According to r2SCAN, langasite-type Sr3Ga3NbSi2O14 (remark: signs depend on the cell's orientation) has a piezoelectric stress coefficient (e11) of -0.40 C/m² and a piezoelectric stress coefficient (e14) of 0.04 C/m².
At the r2SCAN level, Na3Sr(CO3)(PO4) (space group P21) (remark: signs depend on the cell's orientation) shows a piezoelectric stress coefficient (e34) of 0.12 C/m² and a piezoelectric stress coefficient (e36) of 0.07 C/m².
At the r2SCAN level, alpha-Pb3V2O8 (space group C2) (remark: signs depend on the cell's orientation) shows a piezoelectric stress coefficient (e14) of 0.42 C/m², a piezoelectric stress coefficient (e16) of -0.84 C/m², a piezoelectric stress coefficient (e21) of -1.51 C/m², a piezoelectric stress coefficient (e22) of -1.72 C/m², a piezoelectric stress coefficient (e23) of -0.48 C/m² and a piezoelectric stress coefficient (e25) of -0.23 C/m².
At the r2SCAN level, K2ThF6 (space group P-62m) (remark: signs depend on the cell's orientation) shows a piezoelectric stress coefficient (e11) of 0.25 C/m².
According to r2SCAN, Al7BN8 (space group Cm) (remark: signs depend on the cell's orientation) has a piezoelectric stress coefficient (e11) of -1.39 C/m², a piezoelectric stress coefficient (e12) of 0.44 C/m², a piezoelectric stress coefficient (e13) of 0.49 C/m², a piezoelectric stress coefficient (e15) of 0.02 C/m², a piezoelectric stress coefficient (e24) of 0.39 C/m² and a piezoelectric stress coefficient (e26) of 0.05 C/m².
At the r2SCAN level, LiTl3Mo2O8 (space group P63mc) (remark: signs depend on the cell's orientation) shows a piezoelectric stress coefficient (e15) of -0.22 C/m², a piezoelectric stress coefficient (e31) of 0.31 C/m² and a piezoelectric stress coefficient (e33) of -0.96 C/m².
According to r²SCAN+U and HSE06, MnFe3Te4 (space group Cm) (remark: signs depend on the cell's orientation) has a piezoelectric stress coefficient (e11) of -0.02 C/m², a piezoelectric stress coefficient (e12) of 0.01 C/m², a piezoelectric stress coefficient (e13) of 0.02 C/m², a piezoelectric stress coefficient (e15) of 0.08 C/m², a piezoelectric stress coefficient (e24) of -0.05 C/m² and a piezoelectric stress coefficient (e26) of 0.03 C/m².
At the r2SCAN level, MgGa2S4 (space group I-4) (remark: signs depend on the cell's orientation) shows a piezoelectric stress coefficient (e14) of -0.16 C/m², a piezoelectric stress coefficient (e15) of -0.02 C/m², a piezoelectric stress coefficient (e31) of -0.05 C/m² and a piezoelectric stress coefficient (e36) of -0.26 C/m².
According to r2SCAN, TlVO2(SO4)·3H2O (space group P21) (remark: signs depend on the cell's orientation) has a piezoelectric stress coefficient (e34) of -0.02 C/m² and a piezoelectric stress coefficient (e36) of 0.13 C/m².
At the r2SCAN level, BaSn3O4 (space group P-62c) (remark: signs depend on the cell's orientation) shows a piezoelectric stress coefficient (e11) of -0.16 C/m².
At the r2SCAN level, RhSi3P2 (space group P1) (remark: signs depend on the cell's orientation) shows a piezoelectric stress coefficient (e11) of -0.09 C/m², a piezoelectric stress coefficient (e12) of -0.05 C/m², a piezoelectric stress coefficient (e13) of -0.02 C/m², a piezoelectric stress coefficient (e14) of 0.02 C/m², a piezoelectric stress coefficient (e15) of -0.02 C/m² and a piezoelectric stress coefficient (e16) of -0.02 C/m².
At the r2SCAN level, MgSiAsP (space group I212121) (remark: signs depend on the cell's orientation) shows a piezoelectric stress coefficient (e14) of -0.12 C/m², a piezoelectric stress coefficient (e25) of -0.12 C/m² and a piezoelectric stress coefficient (e36) of -0.25 C/m².
According to r²SCAN+rVV10 and r²SCAN, Zn3TeSe2 (space group Cc) (remark: signs depend on the cell's orientation) has a piezoelectric stress coefficient (e31) of 0.01 C/m², a piezoelectric stress coefficient (e32) of 0.00 C/m², a piezoelectric stress coefficient (e33) of 0.01 C/m² and a piezoelectric stress coefficient (e35) of 0.00 C/m².
At the r²SCAN+U and HSE06 level, SrVMoO6 (space group P1) (remark: signs depend on the cell's orientation) shows a piezoelectric stress coefficient (e11) of -0.08 C/m², a piezoelectric stress coefficient (e12) of -0.15 C/m², a piezoelectric stress coefficient (e13) of -0.33 C/m², a piezoelectric stress coefficient (e14) of -0.11 C/m², a piezoelectric stress coefficient (e15) of 0.13 C/m² and a piezoelectric stress coefficient (e16) of -0.20 C/m².
According to r²SCAN+rVV10 and r²SCAN, YInS2 (space group R3m) (remark: signs depend on the cell's orientation) has a piezoelectric stress coefficient (e15) of 0.47 C/m², a piezoelectric stress coefficient (e22) of -0.39 C/m², a piezoelectric stress coefficient (e31) of 1.17 C/m² and a piezoelectric stress coefficient (e33) of 1.49 C/m².
At the r2SCAN level, SrBiO2(NO3) (space group Cm) (remark: signs depend on the cell's orientation) shows a piezoelectric stress coefficient (e11) of -0.10 C/m², a piezoelectric stress coefficient (e12) of 0.03 C/m², a piezoelectric stress coefficient (e13) of 0.13 C/m², a piezoelectric stress coefficient (e15) of -0.05 C/m², a piezoelectric stress coefficient (e24) of 0.03 C/m² and a piezoelectric stress coefficient (e26) of -0.04 C/m².